r²SCAN+SOC gives Li2ZnSiS4 (I-42m) a formation energy of -1.17 eV/atom.